Simulation summary

According to r²SCAN, the (01-12) face of Sc3AsTe2 (space group R-3m) has a non-dissociative N2 adsorption energy with the r2SCAN functional of -0.79 eV.
At the r²SCAN level, GdB2O5H (space group P2_1/c) shows an incompressibility of 170 GPa.